DFT results

r²SCAN run on In5P4Sb (space group Cm), +3% uniaxial strain along [100] finished: frequency of the lowest Γ-point optical mode (negative values denote imaginary frequencies) = 45.02 1/cm
MACE-MPA-0 (machine-learned potential) run on Bi6Mg4O13 (space group Amm2, No. 38) finished: frequency of the lowest Γ-point optical mode (negative values denote imaginary frequencies) = 31.77 1/cm
MACE-MPA-0 (machine-learned potential) run on lutetium orthoniobate (LuNbO4) (space group Cmc2_1, No. 36) finished: frequency of the lowest Γ-point optical mode (negative values denote imaginary frequencies) = 66.84 1/cm
r²SCAN run on AuRbSeS2 (space group C2/c, No. 15) finished: frequency of the lowest Γ-point optical mode (negative values denote imaginary frequencies) = 15.69 1/cm, relative permittivity ε_r (electronic contribution, averaged over directions) = 5.043, isotropically averaged refractive index n(λ → ∞) = 2.246
GGA-PBEsol run on Nb2HfN (space group P4/nmm, No. 129), +1% (001) biaxial strain finished: frequency of the lowest Γ-point optical mode (negative values denote imaginary frequencies) = 72.84 1/cm
r²SCAN run on In2CuZr (space group P4/mmm, No. 123) finished: frequency of the lowest Γ-point optical mode (negative values denote imaginary frequencies) = 77.90 1/cm
GGA-PBEsol run on B2Al4P5As (space group P3m1), +0.75% biaxial strain in the (0001) plane finished: frequency of the lowest Γ-point optical mode (negative values denote imaginary frequencies) = 56.21 1/cm
r²SCAN run on Ti2Hg3Cs2S8 (space group P-1, No. 2) finished: frequency of the lowest Γ-point optical mode (negative values denote imaginary frequencies) = 17.89 1/cm
PET-OMat-S (machine-learned potential) run on V3Mo3Al2C4 (space group P-3m1) finished: frequency of the lowest Γ-point optical mode (negative values denote imaginary frequencies) = 65.87 1/cm
PET-MAD-S 1.6 (machine-learned potential) run on TiYP2 (space group R-3m, No. 166) finished: frequency of the lowest Γ-point optical mode (negative values denote imaginary frequencies) = 153.2 1/cm
GGA-PBEsol run on Cd3S2Se (space group Immm, No. 71) finished: frequency of the lowest Γ-point optical mode (negative values denote imaginary frequencies) = 52.67 1/cm
r²SCAN run on Ga3GdO6 (space group R3, No. 146), +2.4% uniaxial deformation along [0001], cell otherwise fixed finished: frequency of the lowest Γ-point optical mode (negative values denote imaginary frequencies) = 124.6 1/cm
GGA-PBEsol run on Cu2AuPd (space group R3m, No. 160) finished: frequency of the lowest Γ-point optical mode (negative values denote imaginary frequencies) = 58.84 1/cm
r2SCAN+D3(BJ) run on MoCl6 (space group P-31m, No. 162), under 1 GPa finished: frequency of the lowest Γ-point optical mode (negative values denote imaginary frequencies) = 82.04 1/cm
MACE-MPA-0 (machine-learned potential) run on Ag2Al2SSe3 (space group C2) finished: frequency of the lowest Γ-point optical mode (negative values denote imaginary frequencies) = 27.46 1/cm
PET-OMat-S (machine-learned potential) run on ZnFeZr2 (space group P4/mmm, No. 123) finished: frequency of the lowest Γ-point optical mode (negative values denote imaginary frequencies) = 100.8 1/cm